YAP (YAlO3)
functional: LDA (VWN)
theoretical electronic band gap: 5.5 eV

MgZr2Rh [P4mm]
functional: HSE06 hybrid DFT
remark: without LO-TO splitting
top zone-centre optical mode: 285 1/cm

Mg3Hg2ZnS6 [P3m1], on the lattice of Cd3Hg2ZnS6
functional: r2SCAN meta-GGA
remark: without LO-TO splitting
top zone-centre optical mode: 376 1/cm

Ba2Zn [Amm2], constrained to the Ba2Au lattice
functional: DFT-LDA
average DOS within approximately ±0.2 eV of the Fermi level: 0.983 states/eV per atom
Fermi velocity averaged over the Fermi surface: 2.563 10⁵ m/s
ħω_p (directional average): 1.777 eV
directionally averaged resistivity–mean free path product: 46.58 10⁻¹⁶ Ω m²

Cs2CdSeS [Ima2]
functional: LC-ωPBE+SOC
highest Γ-point phonon frequency of the simulation cell: 265.3 1/cm
energy relative to the composition-weighted average of Cs2CdS2 and Cs2CdSe2 in their Ibam forms: 3.230 meV per atom

TaMo8 [I4/mmm], at 4.5 GPa
functional: EAM (force field)
remark: without LO-TO splitting
top zone-centre optical mode: 259 1/cm

YTaAl4 [F-43m]
functional: PET-MAD-S 1.6 (machine-learned potential)
volume: 17 Å³/atom

Ga3AlNP3 [Pmm2]
functional: PET-MAD-S 1.6 (machine-learned potential)
K_0: 99 GPa

GeSi3 [P-4m2], +0.75% (001) biaxial strain
functional: DFT-LDA
theoretical direct band gap: 0.582 eV

SrMn2As2 [I4/mmm], at 0.5 GPa
functional: r²SCAN+rVV10
magnetic moment: 0.0 Bohr magnetons per atom

ZrNbRuC [P-6m2]
functional: DFT (PBEsol)
E_form: -0.4 eV/atom

ScZnNiIn [F-43m]
functional: r2SCAN meta-GGA
lowest Γ-point phonon frequency excluding acoustic modes (imaginary reported as negative): 107.7 1/cm
total EPC strength λ: 0.371
electron mean free path (EMFP) at 300 K: 5.942 nm

Hf3Ge3N8 [R-3m], +1.5% (11-20) biaxial strain
functional: PBE0
theoretical electronic band gap: 3.1 eV

GaAl2N2As [P21]
functional: DFT (PBEsol)
volume: 14 Å³/atom

wurtzite BeSe [P63mc]
functional: M11
theoretical direct band gap: 9.565 eV
experiment: BeSe (zincblende, F-43m): smallest direct gap 5.5 eV (direct gap at zone centre)

GaAlNP [Pmc21]
functional: DFT (PBEsol)
VRH shear modulus G: 65.93 GPa
E_VRH: 167.8 GPa
ν_H: 0.273
empirically estimated Vickers hardness: 9.955 GPa
longitudinal sound velocity v_l (polycrystalline): 7.343 km/s
speed of sound (shear waves, polycrystal): 4.106 km/s

Ba4TeO3 [Pm-3m]
functional: DFT-LDA
m_e*: 0.44 m_e

wurtzite CdSe, under uniaxial strain of -1.5% in the [11-20] direction
functional: r2SCAN meta-GGA
mean transverse normal strain: 0.536 %

YGe3 [Cmcm], under uniaxial strain of +2% in the [010] direction
functional: optB86b-vdW
average DOS within approximately ±0.2 eV of the Fermi level: 0.305 states/eV per atom

CaAl3Ge [Cm], on the lattice of CaGa3Ge
functional: r2SCAN meta-GGA
electron-phonon resistivity at 300 K: 33 uOhm cm

Y2S2Se [R-3m]
functional: HISS+SOC
theoretical electronic band gap: 3.5 eV

RbPbTlBr6 [P312]
functional: SevenNet-l3i5+D3(BJ) (machine-learned potential)
volume: 38 Å³/atom

HfZr4Ga [P4/mmm]
functional: DFT (PBEsol)
remark: without LO-TO splitting
top zone-centre optical mode: 200 1/cm

B1 YN, +1.5% (001) biaxial strain
functional: HISS
remark: without LO-TO splitting
top zone-centre optical mode: 277 1/cm